With r2SCAN meta-GGA, we obtain for Pt3Au5 intermetallic (Cmmm) an elastic constant (C44) of 40.6 GPa, an elastic constant (C55) of 43.8 GPa and an elastic constant (C66) of 44.2 GPa.
With r2SCAN+rVV10, we obtain for La5SbSe4 (Immm) an absorption of a small sphere in water (400 to 700 nm) of 18 μm²/μm³ and an absorption of a small sphere in water (700 to 1350 nm) of 25 μm²/μm³.
With r2SCAN meta-GGA, we obtain for Fe6GaAl (P4/mmm) a bulk modulus of 173 GPa.
With r2SCAN meta-GGA, we obtain for Ta2Pd9Zn intermetallic (P4/mmm) a mean Bader charge (Ta) of 1.63 e, a mean Bader charge (Pd) of -0.42 e and a mean Bader charge (Zn) of 0.50 e.
With r2SCAN meta-GGA, we obtain for V5Fe6Ni intermetallic (Immm) an energy of formation of -0.04 eV/atom.
Calculations on In4Sn2Bi5 intermetallic (C2/m) with r2SCAN+rVV10 yield a unscreened plasma energy of free electrons of 4.87 eV, a least unscreened plasma energy over polarisations of 4.39 eV, a lowest plasmon of 12.72 eV, a plasmonic quality −ε1/ε2 at 633 nm of 0.94, a sunlight absorbed by an opaque piece of 23 % and a daylight through a 10 nm film of 17 %.
With r2SCAN+U, we obtain for Na2Co(CO3)(SO4) (P21) a field gradient Vzz (Co) of 9.54 ×10²¹ V/m², a field gradient's asymmetry (Co) of 0.46, a quadrupole coupling size (Co) of 96.9 MHz, a highest NQR line (Co) of 20.3 MHz, a field gradient Vzz (C) of 3.04 ×10²¹ V/m² and a field gradient's asymmetry (C) of 0.30.
With r2SCAN meta-GGA, we obtain for yttrium zirconium fluoride (YZrF7) (P21) a nearest neighbours (Zr–F) of 2.01 Å and a nearest neighbours (Y–F) of 2.17 Å.
Calculations on barium neptunium oxide (Ba6NpO8) (Fm-3m) with r2SCAN+U yield a volume of 21.7 Å³/atom.
With r2SCAN+rVV10, we obtain for barium tantalum arsenide (Ba2TaAs3) (Cmcm) an electrons per atom (filled shells, As 4p) of 4.1 and a band centre from the Fermi level (filled shells, As 4p) of -2.92 eV.
With r2SCAN+rVV10, we obtain for NH4Gd(C2O4)2·H2O (P2/c) a bulk over shear modulus of 2.07, a longitudinal sound speed of 4.16 km/s, a transverse sound speed of 2.25 km/s, a mean sound speed of 2.52 km/s, a Debye temperature of 343 K and a minimum lattice thermal conductivity of 1.0 W/(m K).
With r2SCAN+rVV10, we obtain for C32H32Br2N4Pd (P-1) a field gradient Vzz (Br) of 39.0 ×10²¹ V/m², a field gradient's asymmetry (Br) of 0.16, a quadrupole coupling size (Br) of 291 MHz and a highest NQR line (Br) of 146 MHz.